DFT results

crystal & symmetry & case & functional & remark & result \\
\hline
LaMo5 & P4/mmm & - & SOGGA & - & calculated electronic band gap 0.00 eV \\
PbZr$_2$HfO$_8$ & I$\bar{4}$2m & at 7.5 GPa & r²SCAN & - & volumetric strain -3.709 % \\
Sr2SCl2 & R-3m & - & LDA & - & ΔE$_f$ -2.75 eV per atom \\
La$_3$N$_2$ & R$\bar{3}$m & in the Y$_3$N$_2$ lattice & LDA & - & electronic density of states near the Fermi level (within about 0.2 eV) 0.360 states/eV per atom \\
WGe$_2$ & I4/mmm & - & HSE & - & atomic volume 14.9 A^3/atom \\
Al$_2$Ga$_2$B$_2$Sb$_3$P$_3$ & C2 & - & M06 & - & calculated electronic band gap 1.72 eV \\
Sn2SSeTe2 & P3m1 & -2% biaxial strain in the (0001) plane & optB86b-vdW & - & calculated electronic band gap 0.00 eV \\
Zn$_2$Ni$_4$ScYSr$_2$ & C222 & in the Sr$_2$YScPt$_4$Zn$_2$ lattice & GGA-PBEsol & - & electronic density of states near the Fermi level (within about 0.2 eV) 0.626 states/eV per atom \\
MgHgO2 & R-3m & at 4 GPa & HSE & - & atomic volume 13.0 A^3/atom \\
MgRhPdZn & F-43m & - & MACE-MPA-0 (machine-learned potential) & without LO-TO splitting & highest phonon wavenumber at q = 0 (without LO–TO splitting) 278 cm-1 \\
Ba2AlAu & P3m1 & - & GGA-PBEsol & - & mean ρ$_0$ × λ over crystal directions 21.78 10⁻¹⁶ Ω m²; product of resistivity and electron mean free path in the ab plane 18.29 10⁻¹⁶ Ω m²; ρλ along the c-axis 35.20 10⁻¹⁶ Ω m²; polycrystalline Poisson's ratio ν (Hill average) 0.413; longitudinal wave speed c$_L$ in a polycrystal 1.950 km s⁻¹; v$_t$ (polycrystal) 0.752 km s⁻¹ \\
ZnZr3 & Cmcm & - & optB88-vdW & - & atomic volume 20.7 A^3/atom \\
AlMoTi$_2$ & Fm$\bar{3}$m & - & PET-OMAD-S (machine-learned potential) & - & G$_{Hill}$ 46.88 GPa; polycrystalline Young's modulus (Hill) 127.2 GPa; elastic stiffness c11 192.1 GPa; elastic stiffness c12 126.8 GPa; elastic stiffness c44 59.77 GPa; polycrystalline Poisson's ratio ν (Hill average) 0.357 \\
SnGe$_2$SiSe$_8$ & P$\bar{4}$ & - & PET-OMat-S (machine-learned potential) & - & atomic volume 30.6 A^3/atom \\
CsLiZnS2 & I-4m2 & - & GGA-PBEsol & - & lowest zone-center optical phonon frequency (negative if imaginary) 64.07 cm-1; orientation-averaged phonon thermal conductivity at room temperature 2.656 W/m·K; in-plane (⊥ c) lattice thermal conductivity at room temperature 3.217 W/m·K; c-axis component of the lattice thermal conductivity tensor at room temperature 1.536 W/m·K; lattice thermal conductivity (κ$_{xx}$ + κ$_{yy}$ + κ$_{zz}$)/3 at room temperature with one isotope per element 2.696 W/m·K \\
SnLa$_2$PbO$_6$ & R3 & - & HISS+SOC & - & calculated minimum vertical band gap 4.218 eV \\